Simulation summary

Task: estimate the r²SCAN result for CdGa₂Ir₂ (space group P4/mbm, No. 127).
Answer: V/N 15 Å³ per atom

Q: What does SevenNet-0 (machine-learned potential) give for BiPPd₁₂Y₂ (space group I4/mmm, No. 139)?
A: The V/N is 17 Å³ per atom.